Compound; Symmetry; Functional; Remark; top zone-centre optical mode [cm-1]
TiMnRu₂; No. 123; MACE-MPA-0 (machine-learned potential); without LO-TO splitting; 262
Sr2Pt3LiBi4; P-4m2; GGA-PBEsol; without LO-TO splitting; 336